amorphous SiO2 network averaging 1/6 OH group per Si atom (model stoichiometry Si36O75H6), one CO2 molecule
functional: transition-state theory on PBE0-D3(BJ) on r2SCAN+rVV10 geometries
remark: not checked against measurements; the glass is a bond-switching model; may hold only below about 10^4 Pa; uncertain by an order of magnitude or more; a real film may be far more permeable; in some cells a lower path may be missing
log10 P (P in mol m⁻¹ s⁻¹ Pa⁻¹, dilute gas, 25 °C, median of 5 cells): -26.3

borophosphosilicate glass (Si28B6P4O75, B:P:Si = 3:2:14), one CO2 molecule, at the bottleneck of one cell, ring of 6 Si, 2 B and 8 O atoms, centered 2.46 Å from the nearest atom of the unperturbed glass, shortest contact O–O 2.51 Å
functional: transition-state theory on r2SCAN+rVV10
remark: not checked against measurements; the glass is a bond-switching model; may hold only below about 10^4 Pa; uncertain by an order of magnitude or more; a real film may be far more permeable
common logarithm of that cell's permeation coefficient in mol/(m s Pa) for a dilute gas at 25 °C: -29.6

organosilicate glass (SiCOH) in porous form (methyl:Si = 2:3, cell formula Si27C18O45H54), one He atom, single-cell bottleneck, center-to-nearest-atom distance 2.95 Å in the pristine glass, closest approach 2.98 Å between He and H
functional: transition-state theory on r2SCAN+rVV10
remark: not checked against measurements; the glass is a bond-switching model; may be far too high, as there is hardly a barrier; the top is approximate, as no saddle converged; uncertain by an order of magnitude or more; a real film may be far more permeable
common logarithm of that cell's permeation coefficient in mol/(m s Pa) for a dilute gas at 25 °C: -11.8
common logarithm of that cell's permeation coefficient in mol/(m s Pa) for a dilute gas at 200 °C: -11.8
common logarithm of that cell's permeation coefficient in mol/(m s Pa) for a dilute gas at 400 °C: -11.8

amorphous-phase TiO2, one Ar atom, one amorphous cell, at its Ti5O5 ring bottleneck, nearest atom 1.62 Å from the center in the gas-free matrix, minimum penetrant–matrix distance Ar–O 2.44 Å
functional: transition-state theory on r2SCAN+rVV10
remark: not checked against measurements; a learned potential made the glass; bonds of the glass change; uncertain by an order of magnitude or more; a real film may be far more permeable
common logarithm of that cell's permeation coefficient in mol/(m s Pa) for a dilute gas at 25 °C: -76.0
common logarithm of that cell's permeation coefficient in mol/(m s Pa) for a dilute gas at 200 °C: -53.3
common logarithm of that cell's permeation coefficient in mol/(m s Pa) for a dilute gas at 400 °C: -41.7

a-SiOCN (11 at.% H, Si40O40N18C10H14 supercell), one Cl2 molecule
functional: transition-state theory on r2SCAN+rVV10
remark: not checked against measurements; the glass is a bond-switching model; for the intact gas, which may also react with the glass; may be too low, as a cell with no path isn't counted; uncertain by an order of magnitude or more; a real film may be far more permeable
log10 P (P in mol m⁻¹ s⁻¹ Pa⁻¹, dilute gas, 200 °C, median of 2 cells): -21.0
log10 P (P in mol m⁻¹ s⁻¹ Pa⁻¹, dilute gas, 400 °C, median of 2 cells): -19.5

hydrogenated amorphous carbon (a-C:H) with 36% H (modelled as C96H54), one Ar atom
functional: transition-state theory on r2SCAN on r2SCAN+rVV10 geometries
remark: not checked against measurements; the glass is a bond-switching model; uncertain by an order of magnitude or more; a real film may be far more permeable
log10 P (P in mol m⁻¹ s⁻¹ Pa⁻¹, dilute gas, 25 °C, median of 5 cells): -53.6
log10 P (P in mol m⁻¹ s⁻¹ Pa⁻¹, dilute gas, 200 °C, median of 5 cells): -38.9
log10 P (P in mol m⁻¹ s⁻¹ Pa⁻¹, dilute gas, 400 °C, median of 5 cells): -31.5

compacted SiO2 glass, one Ne atom
functional: transition-state theory on r2SCAN on r2SCAN+rVV10 geometries
remark: not checked against measurements; the glass is a bond-switching model; uncertain by an order of magnitude or more; a real film may be far more permeable
log10 P (P in mol m⁻¹ s⁻¹ Pa⁻¹, dilute gas, 25 °C, median of 5 cells): -30.3
log10 P (P in mol m⁻¹ s⁻¹ Pa⁻¹, dilute gas, 200 °C, median of 5 cells): -24.3
log10 P (P in mol m⁻¹ s⁻¹ Pa⁻¹, dilute gas, 400 °C, median of 5 cells): -21.2
log10 P (P in mol m⁻¹ s⁻¹ Pa⁻¹, dilute gas, 900 °C, median of 5 cells): -18.1

7 at.% F-doped silica glass (SiOF) modeled as Si36F8O68, one Cl2 molecule, one amorphous cell, at its Si8O8 ring bottleneck, nearest atom 2.44 Å from the center in the gas-free matrix, minimum penetrant–matrix distance Cl–O 2.84 Å
functional: transition-state theory on r2SCAN+rVV10
remark: not checked against measurements; the glass is a bond-switching model; uncertain by an order of magnitude or more; a real film may be far more permeable
common logarithm of that cell's permeation coefficient in mol/(m s Pa) for a dilute gas at 200 °C: -25.4
common logarithm of that cell's permeation coefficient in mol/(m s Pa) for a dilute gas at 400 °C: -22.6
common logarithm of that cell's permeation coefficient in mol/(m s Pa) for a dilute gas at 900 °C: -19.6

amorphous silicon oxycarbide with 9% C and no H (modelled as Si42C10O64), one N2 molecule
functional: transition-state theory on r2SCAN+rVV10
remark: not checked against measurements; the glass is a bond-switching model; for the intact gas, which may also react with the glass; uncertain by an order of magnitude or more; a real film may be far more permeable; in some cells the top is approximate, as no saddle converged
log10 P (P in mol m⁻¹ s⁻¹ Pa⁻¹, dilute gas, 25 °C, median of 5 cells): -26.3
log10 P (P in mol m⁻¹ s⁻¹ Pa⁻¹, dilute gas, 200 °C, median of 5 cells): -22.1
log10 P (P in mol m⁻¹ s⁻¹ Pa⁻¹, dilute gas, 400 °C, median of 5 cells): -19.9
log10 P (P in mol m⁻¹ s⁻¹ Pa⁻¹, dilute gas, 900 °C, median of 5 cells): -17.6

amorphous-phase Ga2O3, one He atom, one amorphous cell, at its Ga5O5 ring bottleneck, nearest atom 1.7 Å from the center in the gas-free matrix, minimum penetrant–matrix distance He–O 1.98 Å
functional: transition-state theory on r2SCAN+rVV10
remark: not checked against measurements; a learned potential made the glass; uncertain by an order of magnitude or more; a real film may be far more permeable
common logarithm of that cell's permeation coefficient in mol/(m s Pa) for a dilute gas at 25 °C: -34.4
common logarithm of that cell's permeation coefficient in mol/(m s Pa) for a dilute gas at 200 °C: -26.6
common logarithm of that cell's permeation coefficient in mol/(m s Pa) for a dilute gas at 400 °C: -22.7

Si44O66 model of amorphous SiOₓ with x = 1.5, one H2 molecule
functional: transition-state theory on rev-vdW-DF2 on r2SCAN+rVV10 geometries
remark: not checked against measurements; the glass is a bond-switching model; uncertain by an order of magnitude or more; a real film may be far more permeable
log10 P (P in mol m⁻¹ s⁻¹ Pa⁻¹, dilute gas, 25 °C, median of 5 cells): -20.2
log10 P (P in mol m⁻¹ s⁻¹ Pa⁻¹, dilute gas, 200 °C, median of 5 cells): -17.5
log10 P (P in mol m⁻¹ s⁻¹ Pa⁻¹, dilute gas, 400 °C, median of 5 cells): -16.1
log10 P (P in mol m⁻¹ s⁻¹ Pa⁻¹, dilute gas, 900 °C, median of 5 cells): -14.6

Si36N22C28H54 model of a-SiCN:H at 39 at% H, one NH3 molecule
functional: transition-state theory on r2SCAN+rVV10
remark: not checked against measurements; the glass is a bond-switching model; uncertain by an order of magnitude or more; a real film may be far more permeable; in some cells a lower path may be missing
log10 P (P in mol m⁻¹ s⁻¹ Pa⁻¹, dilute gas, 200 °C, median of 5 cells): -18.3
log10 P (P in mol m⁻¹ s⁻¹ Pa⁻¹, dilute gas, 400 °C, median of 5 cells): -17.4

Si32P4O74 model of phosphosilicate glass with one phosphorus atom per eight silicon atoms, one HF molecule, one amorphous cell, at its Si7O7 ring bottleneck, nearest atom 2.52 Å from the center in the gas-free matrix, minimum penetrant–matrix distance H–O 1.80 Å
functional: transition-state theory on r2SCAN+rVV10
remark: not checked against measurements; the glass is a bond-switching model; uncertain by an order of magnitude or more; a real film may be far more permeable
common logarithm of that cell's permeation coefficient in mol/(m s Pa) for a dilute gas at 200 °C: -12.4
common logarithm of that cell's permeation coefficient in mol/(m s Pa) for a dilute gas at 400 °C: -13.1
common logarithm of that cell's permeation coefficient in mol/(m s Pa) for a dilute gas at 900 °C: -13.8

amorphous Si:H at 10 at.% H concentration (cell composition H12Si108), one CO molecule
functional: transition-state theory on r2SCAN+rVV10
remark: not checked against measurements; a learned potential made the glass; for the intact gas, which may also react with the glass; may be too low, as a cell with no path isn't counted; uncertain by an order of magnitude or more; a real film may be far more permeable; in some cells the gas is partly an ion, which semilocal DFT favours
log10 P (P in mol m⁻¹ s⁻¹ Pa⁻¹, dilute gas, 25 °C, median of 2 cells): -47.7
log10 P (P in mol m⁻¹ s⁻¹ Pa⁻¹, dilute gas, 200 °C, median of 2 cells): -35.9
log10 P (P in mol m⁻¹ s⁻¹ Pa⁻¹, dilute gas, 400 °C, median of 2 cells): -29.8

organosilicate glass (SiCOH) with 25% of the bridging O atoms replaced by CH2 (Si32C16O48H32 supercell), one CO2 molecule
functional: transition-state theory on r2SCAN+rVV10
remark: not checked against measurements; the glass is a bond-switching model; may hold only below about 10^4 Pa; uncertain by an order of magnitude or more; a real film may be far more permeable; in some cells a lower path may be missing
log10 P (P in mol m⁻¹ s⁻¹ Pa⁻¹, dilute gas, 25 °C, median of 5 cells): -21.9

amorphous-phase Si4O5N2, one Ne atom
functional: transition-state theory on r2SCAN+rVV10
remark: not checked against measurements; a learned potential made the glass; uncertain by an order of magnitude or more; a real film may be far more permeable; in some cells the top is approximate, as no saddle converged, or the barrier is only a lower bound for its path
log10 P (P in mol m⁻¹ s⁻¹ Pa⁻¹, dilute gas, 25 °C, median of 5 cells): -24.9
log10 P (P in mol m⁻¹ s⁻¹ Pa⁻¹, dilute gas, 200 °C, median of 5 cells): -20.7
log10 P (P in mol m⁻¹ s⁻¹ Pa⁻¹, dilute gas, 400 °C, median of 5 cells): -18.5
log10 P (P in mol m⁻¹ s⁻¹ Pa⁻¹, dilute gas, 900 °C, median of 5 cells): -16.3